Computed values

When COOH* → CO* + OH* on Al/Sc-terminated Al$_3$Sc(111) is calculated with harmonic transition-state theory on RPBE//rev-vdW-DF2, the log10 of the forward rate constant in s⁻¹ (200 °C) is 10.9, the log10 of the forward rate constant in s⁻¹ (300 °C) is 11.6, the log10 of the forward rate constant in s⁻¹ (400 °C) is 12.0 and the log10 of the backward rate constant in s⁻¹ (300 °C, per site at unit coverages) is -0.4.
We ran harmonic transition-state theory on rev-vdW-DF2 on the reaction SiH3Cl* → SiH3* + Cl* on W(110) (remark: this method missed its lab check on barriers; it probably has a faster way to split; only an estimate, as no saddle converged) and found that its log10 of the forward rate constant in s⁻¹ (200 °C) is 10.6, its log10 of the forward rate constant in s⁻¹ (300 °C) is 11.1, its log10 of the forward rate constant in s⁻¹ (400 °C) is 11.4, its log10 of the backward rate constant in s⁻¹ (300 °C, per site at unit coverages) is 4.4 and its log10 of the reaction probability per collision from the gas (300 °C) is 0.0.
We ran harmonic transition-state theory on r²SCAN+rVV10//rev-vdW-DF2 on the reaction MoH2Cp2* + H* → MoHCp2* + H2* on Si-terminated tetragonal MoSi2(112) (remark: the same calculation in rev-vdW-DF2 missed its lab check on barriers) and found that its log10 of the forward rate constant in s⁻¹ (200 °C, per site at unit coverages) is 1.4, its log10 of the forward rate constant in s⁻¹ (300 °C, per site at unit coverages) is 3.3, its log10 of the forward rate constant in s⁻¹ (400 °C, per site at unit coverages) is 4.7 and its log10 of the backward rate constant in s⁻¹ (300 °C, per site at unit coverages) is 0.9.
When the reaction cyclo[C(CH2CH3)(O)CHCHCHCHCH]* → PhEt* + O* on Mo(110) (PhEt: ethylbenzene) is calculated with harmonic transition-state theory on optB88-vdW//rev-vdW-DF2 (remark: the same calculation in rev-vdW-DF2 missed its lab check on barriers), the log10 of the forward rate constant in s⁻¹ (200 °C) is 12.1, the log10 of the forward rate constant in s⁻¹ (300 °C) is 12.3, the log10 of the forward rate constant in s⁻¹ (400 °C) is 12.4 and the log10 of the backward rate constant in s⁻¹ (300 °C, per site at unit coverages) is -5.0.
We ran harmonic transition-state theory on optB88-vdW//rev-vdW-DF2 on the reaction NbI* → Nb* + I* on Si-terminated NbSi2(10-12) (remark: the same calculation in rev-vdW-DF2 missed its lab check on barriers) and found that its log10 of the forward rate constant in s⁻¹ (200 °C) is 3.6, its log10 of the forward rate constant in s⁻¹ (300 °C) is 5.1 and its log10 of the forward rate constant in s⁻¹ (400 °C) is 6.2.
We ran harmonic transition-state theory on rev-vdW-DF2 on the reaction SiH4* + Cl* → SiH3* + HCl* on Sc/Si-terminated ScSi(010) (axes c < a < b) (remark: this method missed its lab check on barriers; the program warned about an electronic state; freeing the products takes more than this barrier; probably too high; no saddle, and the path may rise further; a reactant or product has no intact minimum) and found that its log10 of the forward rate constant in s⁻¹ (200 °C, per site at unit coverages) is -11.4, its log10 of the forward rate constant in s⁻¹ (300 °C, per site at unit coverages) is -6.9 and its log10 of the forward rate constant in s⁻¹ (400 °C, per site at unit coverages) is -3.7.
When the reaction O2* → 2 O* on Rh(111) is calculated with harmonic transition-state theory on optB88-vdW//rev-vdW-DF2 (remark: the same calculation in rev-vdW-DF2 missed its lab check on barriers), the log10 of the forward rate constant in s⁻¹ (200 °C) is 12.4, the log10 of the forward rate constant in s⁻¹ (300 °C) is 12.5, the log10 of the forward rate constant in s⁻¹ (400 °C) is 12.6, the log10 of the backward rate constant in s⁻¹ (300 °C, per site at unit coverages) is -10.9 and the log10 of the reaction probability per collision from the gas (300 °C) is 0.0.
When Ta(HCl)(NH$_2$)Cl$_2$* dissociation into Ta(NH$_2$)Cl$_2$* + HCl* on the nitrogen-terminated (10$\bar{1}$1) surface of ε-TaN is calculated with harmonic transition-state theory on rev-vdW-DF2 (remark: this method missed its lab check on barriers; a reactant or product has no intact minimum), the log10 of the forward rate constant in s⁻¹ (200 °C) is 10.9, the log10 of the forward rate constant in s⁻¹ (300 °C) is 11.3 and the log10 of the forward rate constant in s⁻¹ (400 °C) is 11.5.
When the reaction Ir(cod)(Cp)* → Ir(cyclo[CCH2CH2CHCHCH2CH2CH])(Cp)* + H* on Ir(211) (cod: 1,5-cyclooctadiene) is calculated with harmonic transition-state theory on optB88-vdW//rev-vdW-DF2 (remark: the same calculation in rev-vdW-DF2 missed its lab check on barriers), the log10 of the forward rate constant in s⁻¹ (200 °C) is 9.2, the log10 of the forward rate constant in s⁻¹ (300 °C) is 9.8, the log10 of the forward rate constant in s⁻¹ (400 °C) is 10.2, the log10 of the backward rate constant in s⁻¹ (300 °C, per site at unit coverages) is -16.4 and the log10 of the reaction probability per collision from the gas (300 °C) is 0.0.
When CH$_2$CHCHC* dissociation into CHCHCHC* and H* on the Si-terminated C49-TiSi$_2$(021) surface (a < c < b) is calculated with harmonic transition-state theory on optB88-vdW//rev-vdW-DF2 (remark: the same calculation in rev-vdW-DF2 missed its lab check on barriers), the log10 of the forward rate constant in s⁻¹ (200 °C) is 4.4, the log10 of the forward rate constant in s⁻¹ (300 °C) is 6.0, the log10 of the forward rate constant in s⁻¹ (400 °C) is 7.1 and the log10 of the backward rate constant in s⁻¹ (300 °C, per site at unit coverages) is 6.0.
We ran harmonic transition-state theory on rev-vdW-DF2 on the reaction Ti(N(CH3)2)2(NH2)(Cp)* + H* → Ti(N(CH3)2)(NH2)(Cp)* + HN(CH3)2* on N/Ti-terminated TiN(100) (remark: this method missed its lab check on barriers) and found that its log10 of the forward rate constant in s⁻¹ (200 °C, per site at unit coverages) is 2.3, its log10 of the forward rate constant in s⁻¹ (300 °C, per site at unit coverages) is 4.2, its log10 of the forward rate constant in s⁻¹ (400 °C, per site at unit coverages) is 5.6 and its log10 of the backward rate constant in s⁻¹ (300 °C, per site at unit coverages) is -6.0.
We ran harmonic transition-state theory on optB88-vdW//rev-vdW-DF2 on the reaction CH3CHC* → CH2CHC* + H* on Si-terminated ZrSi2(021) (axes c < a < b) (remark: the same calculation in rev-vdW-DF2 missed its lab check on barriers) and found that its log10 of the forward rate constant in s⁻¹ (200 °C) is 2.1, its log10 of the forward rate constant in s⁻¹ (300 °C) is 3.9, its log10 of the forward rate constant in s⁻¹ (400 °C) is 5.1 and its log10 of the backward rate constant in s⁻¹ (300 °C, per site at unit coverages) is 1.0.
We ran harmonic transition-state theory on r²SCAN+rVV10//rev-vdW-DF2 on Ni(CO)$_2$* → Ni(CO)* + CO* on Al/Ni-terminated NiAl(110) (remark: the same calculation in rev-vdW-DF2 missed its lab check on barriers) and found that its log10 of the forward rate constant in s⁻¹ (200 °C) is 7.0, its log10 of the forward rate constant in s⁻¹ (300 °C) is 8.0, its log10 of the forward rate constant in s⁻¹ (400 °C) is 8.8 and its log10 of the backward rate constant in s⁻¹ (300 °C, per site at unit coverages) is 11.0.
We ran harmonic transition-state theory on RPBE//rev-vdW-DF2 on CH$_3$CH(ads) → CH$_3$(ads) + CH(ads) on Pt(111) and found that its log10 of the forward rate constant in s⁻¹ (200 °C) is -0.1, its log10 of the forward rate constant in s⁻¹ (300 °C) is 2.2, its log10 of the forward rate constant in s⁻¹ (400 °C) is 3.8 and its log10 of the backward rate constant in s⁻¹ (300 °C, per site at unit coverages) is -1.9.
When SiBrI$_3$(ads) → SiBrI$_2$(ads) + I(ads) on TiSi(210) (Si termination, b < c < a setting) is calculated with harmonic transition-state theory on RPBE//rev-vdW-DF2 (remark: an adsorbate has partly split; it probably has a faster way to split; further bonds break past the saddle), the log10 of the forward rate constant in s⁻¹ (200 °C) is 10.3, the log10 of the forward rate constant in s⁻¹ (300 °C) is 10.7 and the log10 of the forward rate constant in s⁻¹ (400 °C) is 10.9.
We ran harmonic transition-state theory on r²SCAN+rVV10//rev-vdW-DF2 on the reaction TiCpCl2* + Al(CH3)2Cl2* → Ti(CH3)CpCl2* + Al(CH3)Cl2* on Al-terminated Al3Ti(110) (remark: the same calculation in rev-vdW-DF2 missed its lab check on barriers; may include the slab's own magnetism; only an estimate, as no saddle converged; further bonds break past the saddle) and found that its log10 of the forward rate constant in s⁻¹ (200 °C, per site at unit coverages) is -10.8, its log10 of the forward rate constant in s⁻¹ (300 °C, per site at unit coverages) is -6.8 and its log10 of the forward rate constant in s⁻¹ (400 °C, per site at unit coverages) is -4.1.
When the formation of MoO$_2$N* and HCl* from MoO$_2$NCl* and H* on the (001) facet of β-Mo$_2$N terminated by both molybdenum and nitrogen is calculated with harmonic transition-state theory on optB88-vdW//rev-vdW-DF2 (remark: the same calculation in rev-vdW-DF2 missed its lab check on barriers; the program warned about an electronic state; only an estimate, as no saddle converged), the log10 of the forward rate constant in s⁻¹ (200 °C, per site at unit coverages) is -4.6, the log10 of the forward rate constant in s⁻¹ (300 °C, per site at unit coverages) is -1.1, the log10 of the forward rate constant in s⁻¹ (400 °C, per site at unit coverages) is 1.4 and the log10 of the backward rate constant in s⁻¹ (300 °C, per site at unit coverages) is 13.1.
We ran harmonic transition-state theory on optB88-vdW//rev-vdW-DF2 on CHCCHCHCC(ads) → CCHCHCC(ads) + CH(ads) on Ru(10$\bar{1}$1) (remark: the same calculation in rev-vdW-DF2 missed its lab check on barriers) and found that its log10 of the forward rate constant in s⁻¹ (200 °C) is 3.2, its log10 of the forward rate constant in s⁻¹ (300 °C) is 5.0, its log10 of the forward rate constant in s⁻¹ (400 °C) is 6.4 and its log10 of the backward rate constant in s⁻¹ (300 °C, per site at unit coverages) is -0.2.
We ran harmonic transition-state theory on optB88-vdW//rev-vdW-DF2 on surface decomposition of Al(CH$_3$)Cl$_2$* to Al(CH$_3$)Cl* + Cl* on the Al termination of RuAl(100) (remark: the same calculation in rev-vdW-DF2 missed its lab check on barriers) and found that its log10 of the forward rate constant in s⁻¹ (200 °C) is 7.9, its log10 of the forward rate constant in s⁻¹ (300 °C) is 8.8, its log10 of the forward rate constant in s⁻¹ (400 °C) is 9.5, its log10 of the backward rate constant in s⁻¹ (300 °C, per site at unit coverages) is 11.7 and its log10 of the reaction probability per collision from the gas (300 °C) is 0.0.
When surface decomposition of CH$_3$CH$_2$CH$_2$CH* to CH$_3$CH$_2$CH$_2$C* + H* on the Si termination of CoSi$_2$(111) is calculated with harmonic transition-state theory on r²SCAN+rVV10//rev-vdW-DF2 (remark: the same calculation in rev-vdW-DF2 missed its lab check on barriers), the log10 of the forward rate constant in s⁻¹ (200 °C) is 0.1, the log10 of the forward rate constant in s⁻¹ (300 °C) is 2.4, the log10 of the forward rate constant in s⁻¹ (400 °C) is 4.0 and the log10 of the backward rate constant in s⁻¹ (300 °C, per site at unit coverages) is 6.5.
When the dissociation of CCCC* into CCC* and C* on Ni-terminated δ-Ni$_2$Si(100) (lattice parameters b < a < c) is calculated with harmonic transition-state theory on rev-vdW-DF2 (remark: this method missed its lab check on barriers), the log10 of the forward rate constant in s⁻¹ (200 °C) is -7.3, the log10 of the forward rate constant in s⁻¹ (300 °C) is -3.8, the log10 of the forward rate constant in s⁻¹ (400 °C) is -1.4 and the log10 of the backward rate constant in s⁻¹ (300 °C, per site at unit coverages) is 3.8.
When the bond-breaking step that turns adsorbed CH$_3$CH(CH$_3$)NCH into adsorbed CH$_3$C(CH$_3$)NCH plus hydrogen adatom on Ni/Si-terminated NiSi(111) is calculated with harmonic transition-state theory on optB88-vdW//rev-vdW-DF2 (remark: the same calculation in rev-vdW-DF2 missed its lab check on barriers), the log10 of the forward rate constant in s⁻¹ (200 °C) is 2.9, the log10 of the forward rate constant in s⁻¹ (300 °C) is 4.5, the log10 of the forward rate constant in s⁻¹ (400 °C) is 5.7 and the log10 of the backward rate constant in s⁻¹ (300 °C, per site at unit coverages) is 2.8.
We ran harmonic transition-state theory on RPBE//rev-vdW-DF2 on surface decomposition of Si$_2$Cl$_6$* to SiCl$_2$SiCl$_3$* + Cl* on the Si termination of TaSi$_2$(10$\bar{1}$2) (remark: the reactant is unbound in this method, so this means little) and found that its log10 of the forward rate constant in s⁻¹ (200 °C) is 4.4, its log10 of the forward rate constant in s⁻¹ (300 °C) is 5.7 and its log10 of the forward rate constant in s⁻¹ (400 °C) is 6.7.
When the reaction chain-C6* → 2 CCC* on Si-terminated MnP-type RhSi(011) (axes b < a < c) (chain-C6: a chain of bare carbon atoms) is calculated with harmonic transition-state theory on optB88-vdW//rev-vdW-DF2 (remark: the same calculation in rev-vdW-DF2 missed its lab check on barriers), the log10 of the forward rate constant in s⁻¹ (200 °C) is -1.2, the log10 of the forward rate constant in s⁻¹ (300 °C) is 1.2, the log10 of the forward rate constant in s⁻¹ (400 °C) is 2.9 and the log10 of the backward rate constant in s⁻¹ (300 °C, per site at unit coverages) is 9.7.